Simulation summary

1. TiO₂ (anatase, 8 f.u.) with Ti partially replaced by 2 Y and 1 Mo, lowest arrangement found, stress-free, space group P1, the ideal anatase cell's axes a ≤ b: LDA (remark: the same calculation in PBEsol on the r2SCAN+rVV10 structure missed its lab check; the anatase cell is partly reconstructed) high-frequency dielectric constant along a 5.61, relative permittivity at optical frequencies for E ∥ b 6.01, clamped-ion dielectric constant in the c direction 5.20
2. interstitial Pb in a-SiCN:H with 39 at.% H, mean over cells' lowest sites: HSE06 on r²SCAN geometries (remark: not checked against measurements; the glass is a bond-switching model) (2+/0) charge transition level above the VBM 1.48 eV
3. CH₃CH₂C(O)CHCHCHC* + O* -> CH₃CH₂C(O)CHCCHC* + OH* on Ru (0001): r²SCAN+rVV10//rev-vdW-DF2 (remark: not checked against measurements) energy change of the surface reaction, each species adsorbed on its own 0.51 eV
4. Ge(110) surface with each topmost Ge atom bonded to one H atom, etch step (*Ge)(*GeH)2GeH + HF(g) + HF(g) → (*Ge)(*GeH)2GeF + HF(g) + H2(g) (HF replacing H, with a second HF as the proton's relay), 1.36 nm² cell: transition-state theory on rev-vdW-DF2//r²SCAN+rVV10 (remark: r2SCAN+rVV10 missed its lab check on barriers) log₁₀[k(25 °C)/s⁻¹] for reaction from the adsorbed complex -4.3, log₁₀[k(250 °C)/s⁻¹] for reaction from the adsorbed complex 2.5, log₁₀[k(600 °C)/s⁻¹] for reaction from the adsorbed complex 6.0
5. the gas-phase dissociative electron attachment e⁻ + GeMe2I2 → GeMe2I⁻ + I: CCSD(T)//ωB97X-D3(BJ) (remark: not checked against measurements) thermochemical onset at 0 K 0.61 eV
6. In-Ga-O in the amorphous phase (In:Ga at. ratio 1:1), O atom (bonded to 3 In; 3.30 Å from the defect) at interstitial H (charge -1; as H on metal; nearest metals In at 1.7 Å, In at 2.0 Å, Ga at 3.2 Å, Ga at 3.5 Å and In at 3.5 Å): r2SCAN (remark: such values missed their lab check; a learned potential made the glass; usually not the lowest form at this charge; includes a lasting rearrangement of the glass) C_Q(¹⁷O) 4.29 MHz, quadrupole asymmetry parameter η 0.24
7. hydrogen-covered silicon (001)-2×1 surface with its in-plane lattice parameter changed by +3.0%, neutral C atom on Si's site, 2.51 nm² cell: rev-vdW-DF2//r²SCAN+rVV10 (remark: r2SCAN+rVV10 missed its lab check) segregation energy from the ninth to the sixth atomic layer, negative if favourable -0.03 eV
8. a free-standing (100) film of 6 cation layers cut from non-polar orthorhombic (Pbcn) ZrO2, indexed on a 5.0 × 5.6 × 5.2 Å cell, in-plane lattice relaxed, with areas as cut, bare: r²SCAN on r²SCAN+rVV10 geometries (remark: not checked against measurements) bulk energy of the parent phase with respect to monoclinic P21/c bulk 125.9 meV per cation